formula & space group & system & theory & remark & result \\
\hline
PtCu & #141 & neutral missing platinum atom, Pt-rich limit, 32-atom supercell & MACE-MPA-0 (machine-learned potential) & - & defect formation energy 1.18 eV \\
KSrRhH$_{6}$ & #216 & iridium at the rhodium position, 1 out of 8 & GGA-PBEsol & - & calculated widest gap near the Fermi level 2.810 eV; calculated gap between filled and empty levels 2.810 eV \\
BaHf$_{4}$S$_{8}$ & #166 & neutral missing sulfur atom (site 2 of 2), 26-atom cell, μ$_{i}$ = μ$_{i}$(pure element) & MACE-MPA-0 (machine-learned potential) & - & defect formation energy 4.06 eV \\
WMoPtAl$_{9}$ & #149 & - & r²SCAN & - & lattice constant a 4.917 Å; lattice constant c 8.641 Å \\
AgCuGa$_{2}$Se$_{2}$Te$_{2}$ & #5 & antimony at the tellurium position, 1 out of 10 & WC & doubtful: it includes the strain energy of another functional's geometry & substitution energy 0.94 eV \\
PtPd6Ag2 & C2/m & - & TM & - & density of states within about 0.2 eV of the Fermi level 1.445 states/eV per atom \\
Pb$_{3}$Cd$_{2}$S$_{5}$ & #12 & - & r²SCAN & - & energy of formation -0.67 eV/atom \\
Zr$_{5}$AgSn$_{3}$ & #193 & - & HSE06 & - & elastic constant C33 220.8 GPa; elastic constant C44 49.89 GPa; Poisson's ratio (Hill average) 0.279 \\
chalcopyrite MgGeP$_{2}$ & - & palladium at the germanium position, 1 out of 10 & PET-OMat-S (machine-learned potential) & - & substitution energy 1.52 eV \\
SrBeAsH & #129 & neutral oxygen at an interstitial site, 32 atoms per supercell & PBEsol+D3(BJ) & - & calculated widest gap near the Fermi level 1.004 eV; calculated gap between filled and empty levels 1.004 eV \\
Ti$_{2}$Ga & #139 & neutral gallium-on-titanium antisite, Ga-rich limit, 27-atom supercell & r²SCAN & - & defect formation energy -0.57 eV \\
Ga2AlAsS3 & Cm & - & MACE-MPA-0 (machine-learned potential) & - & bulk modulus 41 GPa \\
ScSbO$_{4}$ & #15 & neutral missing antimony atom, 24 atoms per supercell & AM05 & - & net spin moment of the cell 5 μB; largest spin moment on one atom 1.132 μB \\
BaLaPd$_{2}$Sb$_{2}$ & #164 & phosphorus at the antimony position, 1 out of 8 & PET-OMat-S (machine-learned potential) & - & substitution energy -0.15 eV \\
Sr$_{3}$PdSn$_{3}$Bi$_{2}$ & #157 & neutral missing tin atom, 27 atoms per supercell & LDA & - & density of states within about 0.4 eV of the Fermi level 0.436 states/eV per atom \\
Na$_{16}$SbSe$_{15}$ & #156 & - & HISS & - & calculated widest gap near the Fermi level 0.535 eV; calculated gap between filled and empty levels 0.000 eV; largest spin moment on one atom 0.335 μB \\